{"compound": "AgAuGa2Se4", "space_group": "I-4, tetragonal", "system": "Na-for-Ag substitution, 1/5 substitution", "method": "TM", "theoretical largest spacing between adjacent energy levels near the Fermi level [eV]": 0.345, "theoretical ε(lowest unoccupied) − ε(highest occupied) [eV]": 0.345}
{"compound": "1T-titanium disulphide", "space_group": "P-3m1, trigonal", "system": "Se-for-S substitution, 1/18 substitution", "method": "HSE06+D3(BJ)", "theoretical largest spacing between adjacent energy levels near the Fermi level [eV]": 0.368, "theoretical ε(lowest unoccupied) − ε(highest occupied) [eV]": 0.368, "experiment": "undoped TiS2 (C6, P-3m1): optical gap = 0.7 eV (298 K, Ti1+xS2, x near 0)"}